Calculated properties

crystal & space group & system & method & remark & result & measured \\
\hline
cubic SrF2 & Fm-3m & (311) surface, 10.6 Å film & GGA-PBE & - & average nearest-neighbour interatomic distance 2.387 Å; extent of the slab's atomic coordinates along the surface normal 9.539 Å; separation of the closest pair of atoms 2.270 Å & - \\
Zn2Cd2Se2STe & Pmm2 & - & WC & doubtful & directional harmonic mean hole mass ⟨1/m$_h$*⟩⁻¹ 0.463 m_e & - \\
Cu2Sb-type MnAlGe & P4/nmm & (100) surface, 9.6 Å film & GGA-PBEsol & - & WF 4.6 eV & - \\
Cu3Au-type Au$_3$Li & - & (111)-oriented surface, d$_{slab}$ = 6.9 Å & r2SCAN+D3(BJ) & doubtful: it includes the strain energy of another functional's geometry & surface energy γ 1.2 J m-2 & - \\
rhombohedral ordered W$_{0.75}$Mo$_{0.25}$ & R$\bar{3}$m, rhombohedral & (0001)-oriented surface, d$_{slab}$ = 3.7 Å & GGA-PBE & - & surface energy γ 3.4 J m-2 & - \\
AuCu3Sn4 & C2/m & (010) surface, 4.2 Å film & GGA-PBEsol & - & average nearest-neighbour interatomic distance 2.550 Å; extent of the slab's atomic coordinates along the surface normal 2.820 Å; separation of the closest pair of atoms 2.535 Å & - \\
tetragonal MnCoAl$_2$ & P4/mmm, tetragonal & - & GGA-PBEsol & - & E$_f$ -0.4 eV/atom & - \\
monoclinic WReSe$_4$ & Cm, monoclinic & - & PBE+rVV10L & - & DOS near E$_F$ (about ±0.2 eV) 0.383 states/eV per atom & - \\
MgZnSn2O6 & R3 & - & GGA-PBEsol & - & compression modulus 156 GPa & - \\
orthorhombic MgF$_2$ & Imma, orthorhombic & zinc on the magnesium site, 1/8 substitution & GGA-PBE & - & substitution energy E$_{sub}$ 3.7 eV & - \\
alpha-SnO & P4/nmm, tetragonal & - & rev-vdW-DF2 & - & lattice constant a 3.846 Å; unit cell dimension c 4.845 Å; crystal density 6.243 g/cm3; average nearest-neighbour interatomic distance 2.246 Å; average layer spacing d$_{avg}$ 4.846 Å & a = 3.804, c = 4.826 Å (tetragonal PbO (B10) type), density = 6.4 g/cm³ (tetragonal, PbO (red) type, X-ray) \\
trigonal Cu$_2$GaAlO$_4$ & P$\bar{3}$m1, trigonal & zinc on the aluminum site, doped at 1 in 4, biaxially strained by -1.2% in the (0001) plane & MACE-MPA-0 (machine-learned potential) & - & substitution energy E$_{sub}$ 4.9 eV & - \\
rhombohedral AlGaMgO$_4$ & R3m, rhombohedral & nitrogen on the oxygen site (next to 1 Ga and 3 Mg), 6.25% N-doped & GGA-PBE & - & total magnetization of the cell 0.999 μB; highest spin moment of any atom 0.515 μB & - \\
rhombohedral Zr$_2$CN & R$\bar{3}$m, rhombohedral & (11$\bar{2}$0)-oriented surface, d$_{slab}$ = 4.9 Å & MACE-MPA-0 (machine-learned potential) & - & surface energy γ 3.0 J m-2 & - \\
orthorhombic W$_2$MoSi$_6$ & Fmmm, orthorhombic & gallium on the silicon site (next to 1 Mo, 5 Si and 4 W), 1/18 substitution & GGA-PBEsol & - & lattice constant a 4.528 Å; unit cell dimension b 7.864 Å; unit cell dimension c 13.58 Å; ⟨d⟩ from the doped site to its 10 NNs 2.638 Å; relative change in volume per atom 0.636 % & - \\
tetragonal FeSn$_2$ & I4/mcm, tetragonal & (101)-oriented surface, d$_{slab}$ = 6.1 Å & PET-OMat-S (machine-learned potential) & not the ground state & surface energy γ 0.7 J m-2 & - \\
L10 AuCu & - & (110)-oriented surface, d$_{slab}$ = 4.0 Å & GGA-PBE & - & average nearest-neighbour interatomic distance 2.639 Å; extent of the slab's atomic coordinates along the surface normal 2.118 Å; separation of the closest pair of atoms 2.614 Å & - \\
Si7C3Ge4 & Imm2 & Ga substituting for Si (site 6 of 7), 7.14% Ga & GGA-PBEsol & - & DOS near E$_F$ (about ±0.4 eV) 0.125 states/eV per atom & - \\
orthorhombic HfTiVN$_3$ & Imm2, orthorhombic & (010)-oriented surface, d$_{slab}$ = 6.5 Å & GGA-PBE & - & surface energy γ 1.3 J m-2 & - \\
rutile TiO2 & P42/mnm & (100) surface, 6.9 Å film & GGA-PBEsol & - & surface energy γ 0.9 J m-2 & TiO2 (rutile, P42/mnm): mean surface energy = 2.2 J/m² (surface enthalpy) \\
TiSi & Cmmm & - & GGA-PBEsol & - & atomic volume 14 Å³ per atom & - \\
GeAsSe & - & gallium on the germanium site (site 2 of 2) in a sheet, 1/8 substitution & r2SCAN+D3(BJ) & - & EA 5.8 eV & - \\
gamma-TiAl & P4/mmm, tetragonal & (110)-oriented surface, d$_{slab}$ = 10.0 Å & GGA-PBE & - & WF 4.0 eV & - \\
rucklidgeite (PbBi$_2$Te$_4$) & R$\bar{3}$m, rhombohedral & - & r2SCAN+rVV10 & - & directional harmonic mean hole mass ⟨1/m$_h$*⟩⁻¹ 0.186 m_e & - \\